DFT results

SrPd2In in P6_3/mmc by DFT-r2SCAN → volume 24 Å3/atom
MgFe2 in P63/mmc, neutral Fe vacancy (site 2 of 2), 36-atom cell by DFT-r2SCAN → density of states within about 0.4 eV of the Fermi energy 0.699 states/eV per atom, spin polarization around the Fermi energy -50.66 %, total spin moment ms of the cell 57.41 μB, maximum spin magnetic moment on a single atom 2.891 μB
MgCdSSe in P4/mmm, gallium substituting for magnesium (GaMg), 1 in 8 by DFT-PBEsol → density of states within about 0.4 eV of the Fermi energy 0.092 states/eV per atom
YF3 in P-3c1, neutral Li interstitial, 24-atom cell, F-rich by DFT-PBEsol → formation energy E_f 2.4 eV